Calculated properties

FeYF6 (Fm-3m) by PBEsol → formation energy -3.11 eV per atom
KRb2Ag3O6 (P2/m) by r2SCAN → density ρ 5.183 g cm⁻³, average nearest-neighbor distance 2.231 Å, unit-cell parameter a 4.803 Å, unit cell dimension b 5.972 Å, c 7.096 Å, conventional unit cell angle β 97.70 °
Rh5FeMg4(101) (P4/mmm), 12.0 Å thick film by r2SCAN (remark: doubtful) → spin polarization around the Fermi energy 9.01 %
CrNa3O4, thin (100)-oriented layer, thickness: approx. 10 Å, indexing: ordered cell, substitution: S for outermost O by HSE06 → magnetic moment 0.12 μ_B/atom